Computed values

## *Ru(CH$_{2}$CHCH$_{2}$)$_{2}$ + *O → *Ru(CH$_{2}$CHCH$_{2}$) + *CH$_{2}$CHCH$_{2}$O on Ru(0001)
r2SCAN+rVV10//rev-vdW-DF2 results
remark: this method puts whole depositions too far uphill
energy of reaction with all species adsorbed separately: 1.01 eV

## reaction Ti(HI)N* → TiN* + HI* on N/Ti-terminated TiN(100)
r2SCAN+rVV10//rev-vdW-DF2 results
remark: this method puts whole depositions too far uphill
energy of reaction with all species adsorbed separately: 0.45 eV